First-principles data

Σ9 (221)[1-10] symmetric tilt grain boundary in rock-salt ZrN by r²SCAN → shortest N–N interatomic distance 2.85 Å, minimum N–Zr separation 2.12 Å, shortest Zr–Zr interatomic distance 2.95 Å
Σ25 (430)[001] symmetric tilt grain boundary in rock-salt TiN by r²SCAN → shortest N–N interatomic distance 2.65 Å, minimum N–Ti separation 1.94 Å, shortest Ti–Ti interatomic distance 2.74 Å
the (10-16) twin boundary in WC-type TaN by r²SCAN → minimum N-N distance 2.44 Å, closest N-Ta distance 2.06 Å, minimum Ta-Ta distance 2.69 Å
tantalum nitride (Ta4N5) (I4/m, tetragonal) by rev-vdW-DF2 → minimum N-N distance 2.936 Å, d_min(N-Ta) 2.078 Å, minimum Ta-Ta distance 2.939 Å
palladium nitride (Pd2N) (Pnnm, orthorhombic) by rev-vdW-DF2 (remark: has imaginary modes) → minimum N-N distance 2.888 Å, d_min(N-Pd) 2.025 Å, minimum Pd-Pd distance 2.888 Å
rocksalt vanadium mononitride by rev-vdW-DF2 (remark: has imaginary modes) → minimum N-N distance 2.900 Å, d_min(N-V) 2.050 Å, minimum V-V distance 2.900 Å